According to DFT-HSE06, MgYCu₃Ag intermetallic in No. 160 has a computed band gap of 0.00 eV.

According to MS2, HfZrB₄ (hafnium zirconium boride) in No. 51 (m/n superlattice, m = 2, n = 2) has a density of states within about 0.4 eV of the Fermi level of 0.094 states/eV per atom.

At the PET-OMAD-S (machine-learned potential) level, infinite-layer SrCuO2 in P4/mmm (+2.25% shear strain between [110] and [001]) shows an energy relative to the unstrained cell of 0.951 meV/atom and a shear stress of 1.081 GPa.

At the vdW-DF3-opt1 level, NaRb₂TlCl₆ (sodium rubidium thallium chloride) in No. 148 shows a volume of 28.3 Å³/atom.